YZn<sub>2</sub>Ga (space group #63) by r2SCAN meta-GGA → a 4.351 Å, lattice parameter b 10.19 Å, unit-cell edge length c 6.565 Å, mass density 6.603 g cm⁻³, mean distance to the closest neighbouring atom 2.669 Å
Ta<sub>3</sub>Si (space group #82) by DFT (PBEsol) → V/N 16.6 Å3/atom